crystal	space group	system	functional	remark	solution energy (Ti-rich, Pt from bulk Pt) [eV]	solution energy (B-rich, Pt from bulk Pt) [eV]
TiB2	P6/mmm	Pt(Ti) center, chemical potentials bounded by the elemental phases or spontaneous vacancy formation, competing compounds not considered	optB86b-vdW on r2SCAN geometries	not checked against measurements; may not be converged with the cell's size	5.88	2.59